Calculated properties

r2SCAN+rVV10 gives Ta2S3 (P21/m, #11) a bulk modulus of 106 GPa.
DFT (r2SCAN) gives the (210) surface of Ti4MnRu3 (P4/mmm) a surface energy of 2.8 J/m².